{"compound": "Al2CFe4Mn2", "space_group": "#123", "method": "r²SCAN", "lightness in the CIE L*a*b* color space": 78, "CIE a*": 1, "CIE b*": 6, "C* (CIELAB color)": 7}
{"compound": "Ag2Pd3Y3", "space_group": "#193", "method": "r²SCAN", "lightness in the CIE L*a*b* color space": 79, "CIE a*": 2, "CIE b*": 24, "C* (CIELAB color)": 25}
{"compound": "Zn7Zr", "space_group": "#123", "method": "r²SCAN", "lightness in the CIE L*a*b* color space": 82, "CIE a*": 3, "CIE b*": -4, "C* (CIELAB color)": 5}
{"compound": "Ca3Cu2In7", "space_group": "#166", "method": "r²SCAN", "lightness in the CIE L*a*b* color space": 84, "CIE a*": 1, "CIE b*": 2, "C* (CIELAB color)": 2}
{"compound": "Ca3Cu2", "space_group": "#36", "method": "r2SCAN+rVV10", "lightness in the CIE L*a*b* color space": 87, "CIE a*": 0.00, "CIE b*": 9, "C* (CIELAB color)": 9}
{"compound": "RhAuSn4", "space_group": "Pbam", "method": "r²SCAN", "lightness in the CIE L*a*b* color space": 83, "CIE a*": -1, "CIE b*": 0.00, "C* (CIELAB color)": 1}
{"compound": "CuIn2Zr6", "space_group": "#189", "method": "r²SCAN", "lightness in the CIE L*a*b* color space": 77, "CIE a*": 1, "CIE b*": 4, "C* (CIELAB color)": 4}
{"compound": "Ni3Y2", "space_group": "#64", "method": "r²SCAN", "lightness in the CIE L*a*b* color space": 82, "CIE a*": -1, "CIE b*": 5, "C* (CIELAB color)": 5}
{"compound": "Ba2GaIn4Zn3", "space_group": "#115", "method": "r²SCAN", "lightness in the CIE L*a*b* color space": 79, "CIE a*": 3, "CIE b*": -3, "C* (CIELAB color)": 4}
{"compound": "Co3Ni2", "space_group": "#166", "method": "r²SCAN", "lightness in the CIE L*a*b* color space": 84, "CIE a*": 3, "CIE b*": 1, "C* (CIELAB color)": 4}
{"compound": "Al8Mn4U", "space_group": "#139", "method": "r²SCAN", "lightness in the CIE L*a*b* color space": 77, "CIE a*": 1, "CIE b*": 3, "C* (CIELAB color)": 3}
{"compound": "In2La2Pd3Pt", "space_group": "#156", "method": "r²SCAN", "lightness in the CIE L*a*b* color space": 69, "CIE a*": 13, "CIE b*": -1, "C* (CIELAB color)": 13}
{"compound": "Ga5Rh6Zn", "space_group": "#65", "method": "r²SCAN", "lightness in the CIE L*a*b* color space": 74, "CIE a*": -2, "CIE b*": -1, "C* (CIELAB color)": 2}
{"compound": "Ga8In6Sn", "space_group": "#148", "method": "r²SCAN", "lightness in the CIE L*a*b* color space": 92, "CIE a*": -1, "CIE b*": 4, "C* (CIELAB color)": 4}
{"compound": "Pd5Sb3Sr", "space_group": "#63", "method": "r²SCAN", "lightness in the CIE L*a*b* color space": 78, "CIE a*": 1, "CIE b*": 8, "C* (CIELAB color)": 8}
{"compound": "BaPd4Ge4", "space_group": "I4/m", "method": "r²SCAN", "lightness in the CIE L*a*b* color space": 81, "CIE a*": 0.00, "CIE b*": 9, "C* (CIELAB color)": 9}
{"compound": "O2S2Sb3", "space_group": "#12", "method": "r2SCAN+rVV10", "lightness in the CIE L*a*b* color space": 63, "CIE a*": 1, "CIE b*": -11, "C* (CIELAB color)": 11}
{"compound": "Ge2RhTb", "space_group": "#71", "method": "r²SCAN", "lightness in the CIE L*a*b* color space": 74, "CIE a*": -1, "CIE b*": 0.00, "C* (CIELAB color)": 1}
{"compound": "KLi6O6Rh", "space_group": "#166", "method": "r²SCAN", "lightness in the CIE L*a*b* color space": 47, "CIE a*": 8, "CIE b*": 22, "C* (CIELAB color)": 24}
{"compound": "Ir2TaV5", "space_group": "#115", "method": "r²SCAN", "lightness in the CIE L*a*b* color space": 85, "CIE a*": -1, "CIE b*": 3, "C* (CIELAB color)": 3}
{"compound": "BPt4", "space_group": "#68", "method": "r²SCAN", "lightness in the CIE L*a*b* color space": 81, "CIE a*": -1, "CIE b*": 9, "C* (CIELAB color)": 9}
{"compound": "AlIn2Pd2", "space_group": "#164", "method": "r²SCAN", "lightness in the CIE L*a*b* color space": 77, "CIE a*": -1, "CIE b*": 1, "C* (CIELAB color)": 1}
{"compound": "NiZn2", "space_group": "#62", "method": "r²SCAN", "lightness in the CIE L*a*b* color space": 78, "CIE a*": 4, "CIE b*": 9, "C* (CIELAB color)": 10}
{"compound": "VMo7", "space_group": "P4/mmm", "method": "r²SCAN", "lightness in the CIE L*a*b* color space": 81, "CIE a*": 0.00, "CIE b*": 1, "C* (CIELAB color)": 1}